[ωB97X-D3(BJ)] transition state for conversion of SiBr4 and CH3CH(CH3)OH into SiBr3OCH(CH3)2 and HBr by homogeneous vapor-phase protonolysis, singlet path: d(Si–Br) of the breaking bond = 2.81 angstrom, order of the breaking silicon-bromine bond from Mayer analysis = 0.48, d(H–O) of the breaking bond = 1.06 angstrom, order of the breaking hydrogen-oxygen bond from Mayer analysis = 0.63, length of the forming Si–O bond = 1.74 angstrom, Si–O Mayer bond order (forming bond) = 0.90
[ωB97M-V/C-PCM//B3LYP-D4] aqueous-phase scission of the silicon–nitrogen bond in Si(OH)3-N(CH3)SiH3 (a molecular model for SiCN) by the OH⁻ ion, 3 further explicit waters, etchant at 1 mol/L, associative path (remark: this method missed its lab check): relative free energy of the product complex (PC) at 25 °C, with the sum of the isolated reactants set to zero = -44.9 kJ/mol
[r2SCAN with semicore states] amorphous ternary oxide containing gallium and zinc in a mole ratio of 2 to 1, Zn atom (bonded to 4 O at 1.89 to 2.00 Å), defect-free, quenched sample 8 (remark: such values missed their lab check; a learned potential made the glass; the sign means little, as η is near 1): ⁶⁷Zn C_Q = 20.8 MHz
[r2SCAN] tin at the Σ7 (321)[-111] symmetric tilt grain boundary in fcc rhodium, substituting for Rh 2.4 Å from the boundary plane, one solute atom per 0.81 nm² (remark: this method missed its lab check): dopant or impurity segregation energy, bulk Rh substitutional site as zero (negative if trapped) = -0.08 eV